Calculated properties

According to HSE06 on r²SCAN geometries, a Ga atom (bonded to 4 O; 3.42 Å from the defect) at an O vacancy (charge 0; the missing O was bonded to 3 Ga; nearest metals Ga at 1.5 Å, Ga at 1.6 Å, Ga at 2.1 Å, Ga at 3.3 Å and Ga at 3.4 Å) in In-Ga-O in the amorphous phase (In:Ga at. ratio 1:5) (remark: such values missed their lab check; a learned potential made the glass) has a ⁷¹Ga quadrupole coupling C_Q (eQV_zz/h) of -20.8 MHz.
At the LAK on r²SCAN geometries level, a Ga atom (bonded to 5 O; 3.88 Å from the defect) at an O vacancy (charge 0; the missing O was bonded to 3 Ga; nearest metals Ga at 1.5 Å, Ga at 1.6 Å, Ga at 2.2 Å, Ga at 3.1 Å and Zn at 3.5 Å) in Ga-Zn-O in the amorphous phase (Ga:Zn at. ratio 5:1) (remark: such values missed their lab check; a learned potential made the glass) shows a ⁷¹Ga quadrupole coupling C_Q (eQV_zz/h) of -18.6 MHz.
At the LAK on r²SCAN geometries level, a Ga atom (bonded to 5 O; 3.66 Å from the defect) at interstitial H (charge +1; as a hydroxyl; nearest metals Zn at 2.4 Å, In at 2.7 Å, In at 2.8 Å, Zn at 2.9 Å and Ga at 3.2 Å) in amorphous mixed oxide of indium, gallium and zinc in the atomic proportions 1:4:1 (remark: such values missed their lab check; a learned potential made the glass) shows a ⁷¹Ga quadrupole coupling C_Q (eQV_zz/h) of 9.5 MHz.
At the LAK on r²SCAN geometries level, a Ga atom (bonded to 5 O at 1.84 to 2.02 Å) in Ga-Zn-O in the amorphous phase (Ga:Zn at. ratio 2:1) (melt-quench model no. 7, without defects) (remark: such values missed their lab check; a learned potential made the glass) shows a ⁷¹Ga quadrupole coupling C_Q (eQV_zz/h) of -17.5 MHz.
According to LAK on r²SCAN geometries, a Ga atom (bonded to 4 O at 1.80 to 1.91 Å) in amorphous form of Ga<sub>2</sub>O<sub>3</sub> (melt-quench model no. 6, without defects) (remark: such values missed their lab check; a learned potential made the glass) has a ⁷¹Ga quadrupole coupling C_Q (eQV_zz/h) of -17.9 MHz.